{"formula": "GeZn3O4", "sg": "No. 156", "xc": "MACE-MPA-0 (machine-learned potential)", "formation energy [eV per atom]": -1.4}
{"formula": "LuTaO4", "sg": "P-4m2", "xc": "GGA-PBEsol", "lattice constant a [Å]": 3.538, "lattice constant c [Å]": 5.297, "density [g/cm³]": 10.51, "mean distance to the nearest neighbour [Å]": 2.073, "measured": "LuTaO4 (phase not stated): density = 9.75 g/cm³"}
{"formula": "Co2CdO3", "sg": "No. 156", "xc": "PET-OMat-S (machine-learned potential)", "remark": "not the ground state", "shear modulus (Hill average) [GPa]": 24.26, "Young's modulus (Hill average) [GPa]": 67.89, "elastic constant C11 [GPa]": 149.9, "elastic constant C12 [GPa]": 91.61, "elastic constant C13 [GPa]": 82.72, "elastic constant C33 [GPa]": 203.2}
{"formula": "rutile tin dioxide", "sg": "No. 136", "case": "under biaxial strain of +1.6% in the (001) plane", "xc": "GGA-PBEsol", "lowest optical phonon at the zone centre (negative if imaginary) [cm⁻¹]": 117.6}